Calculated properties

RPBE//r2SCAN+rVV10 gives the reaction O(surface) + 2 HBr(g) → 2 Br(surface) + H2O(g) on tetragonal SrTiO₃(001) with TiO₂ termination, initially bare, after exchange of 0.8 O/nm², each for 2 Br (1.21 nm² surface cell) (remark: not checked against measurements) an average reaction energy from zero to this coverage of -1.59 eV.
RPBE//r2SCAN+rVV10 gives the reaction HBr(g) → HBr(surface, split or whole) on initially clean monoclinic WO₃(001) with 0.9 HBr per nm² adsorbed (1.08 nm² surface cell) (remark: not checked against measurements) an average reaction energy from zero to this coverage of 0.20 eV.
HSE06//r2SCAN+rVV10 gives the reaction O(g) → O(surface) on O/H-Ge(111) (one H atop every surface Ge, 14.4 O per nm²) (1.25 nm² surface cell) (remark: r2SCAN+rVV10 missed its lab check on metals; a rebuilt layer, which a real surface needn't reach) an average reaction energy from zero to this coverage of -5.12 eV.
RPBE//r2SCAN+rVV10 predicts that the reaction 1/2 H2(g) → H(surface) on ZrN (100) surface, bare before adsorption, with 28.6 × 10¹⁴ H atoms/cm² adsorbed (0.84 nm² surface cell) (remark: not checked against measurements; a rebuilt layer, which a real surface needn't reach) has an average reaction energy from zero to this coverage of 0.08 eV and a ΔEr averaged over the coverage interval starting at 19.1 nm⁻² and ending at this coverage of 0.12 eV.
rev-vdW-DF2//r2SCAN+rVV10 predicts that the reaction HF(g) → F(surface) + 1/2 H2(g) on F-covered cubic TaN(100) at a coverage of 20.8 F atoms/nm², starting from the clean surface (0.77 nm² surface cell) (remark: not checked against measurements; a rebuilt layer, which a real surface needn't reach; r2SCAN+rVV10's magnetism here may be an artefact; the slab may be too thin; the starting surface has a lower form) has an average reaction energy from zero to this coverage of -1.60 eV.
RPA@PBEsol//r2SCAN+rVV10 predicts that the reaction HF(g) → HF(surface, split or whole) on HF-dosed hydroxylated m-ZrO₂(001), 7.5 bridging OH/nm² before dosing and 1.9 HF/nm² adsorbed (1.07 nm² surface cell) (remark: not checked against measurements) has an average reaction energy from zero to this coverage of -1.39 eV.
HSE06//r2SCAN+rVV10 gives the reaction HBr(g) → Br(surface) + 1/2 H2(g) on Si₀.₅Ge₀.₅(100) p(2×2) buckled-dimer surface with 9.8 Br atoms nm⁻² adsorbed on the initially clean surface (1.23 nm² surface cell) (remark: r2SCAN+rVV10 missed its lab check on metals; a rebuilt layer, which a real surface needn't reach; one random arrangement of the alloy) an average reaction energy from zero to this coverage of -1.02 eV.
RPBE//r2SCAN+rVV10 predicts that the reaction H(surface) + 1/2 I2(g) → I(surface) + 1/2 H2(g) on 4H-SiC(0001̄)–H (one H per topmost C) after I substitution at 1.0 sites per nm² (0.98 nm² surface cell) (remark: r2SCAN+rVV10 missed its lab check on metals; on the hexagonally stacked one of this polytype's two terraces) has an average reaction energy from zero to this coverage of 0.64 eV.
rev-vdW-DF2//r2SCAN+rVV10 gives the reaction 1/2 Br2(g) → Br(surface) on InP (110) surface, bare before adsorption, with 12.2 × 10¹⁴ Br atoms/cm² adsorbed (1.47 nm² surface cell) (remark: r2SCAN+rVV10 missed its lab check on metals; a rebuilt layer, which a real surface needn't reach) an average reaction energy from zero to this coverage of -1.28 eV and a ΔEr averaged over the coverage interval starting at 10.9 nm⁻² and ending at this coverage of -1.14 eV.
RPBE//r2SCAN+rVV10 gives the reaction 1/2 Br2(g) → Br(surface) on rearranged form of bare C54-TiSi₂(001), after adsorbing 15.3 Br per nm² (1.57 nm² surface cell) (remark: not checked against measurements; a lower structure may exist; a rebuilt layer, which a real surface needn't reach; r2SCAN+rVV10's magnetism here may be an artefact) an average reaction energy from zero to this coverage of -1.11 eV and a ΔEr averaged over the coverage interval starting at 11.5 nm⁻² and ending at this coverage of -0.62 eV.
HSE06//r2SCAN+rVV10 gives the reaction HCl(g) → HCl(surface, split or whole) on rearranged OH-terminated amorphous Al₂O₃ after adsorption of 1.8 HCl/nm² (1.11 nm² surface cell) (remark: not checked against measurements; a rebuilt layer, which a real surface needn't reach; one patch of a glass that a learned potential made) a ΔEr averaged over the coverage interval starting at 0.9 nm⁻² and ending at this coverage of -0.82 eV.
r2SCAN+rVV10 predicts that the reaction HF(g) → HF(surface, split or whole) on aminated monoclinic HfO2(001), with 3.8 bridging NH2 and 3.8 bridging OH per nm², after adsorbing 3.8 HF per nm² (1.05 nm² cell) (remark: not checked against measurements; a rebuilt layer, which a real surface needn't reach; the starting surface has a lower form) has an average reaction energy from zero to this coverage of -2.33 eV and a ΔEr averaged over the coverage interval starting at 1.9 nm⁻² and ending at this coverage of -2.31 eV.
rev-vdW-DF2//r2SCAN+rVV10 predicts that the reaction O(surface) + 2 HCl(g) → 2 Cl(surface) + H2O(g) on rutile GeO₂ with 3.7 substitutions per nm² (2 Cl for one O) on its originally clean (110) facet (1.07 nm² surface cell) (remark: not checked against measurements; sensitive to the slab's thickness) has an average reaction energy from zero to this coverage of -0.65 eV and a ΔEr averaged over the coverage interval starting at 2.8 nm⁻² and ending at this coverage of 0.23 eV.
rev-vdW-DF2//r2SCAN+rVV10 predicts that the reaction F(g) → F(surface) on F adsorbed on clean Rh(111), coverage 8.0 nm⁻² (0.75 nm² surface cell) (remark: r2SCAN+rVV10 missed its lab check; r2SCAN+rVV10's magnetism here may be an artefact) has an average reaction energy from zero to this coverage of -3.64 eV.
RPBE//r2SCAN+rVV10 predicts that the reaction HF(g) → F(surface) + 1/2 H2(g) on Si(111), with one F on each top Si atom, after adsorbing 10.4 F per nm² (1.15 nm² cell) (remark: r2SCAN+rVV10 missed its lab check on metals; a rebuilt layer, which a real surface needn't reach) has an average reaction energy from zero to this coverage of -0.88 eV.
r2SCAN+rVV10 gives the reaction HBr(g) → Br(surface) + 1/2 H2(g) on Br adsorbed on clean Nb(110), coverage 3.3 nm⁻² (0.92 nm² surface cell) (remark: this method missed its lab check) an average reaction energy from zero to this coverage of -3.05 eV.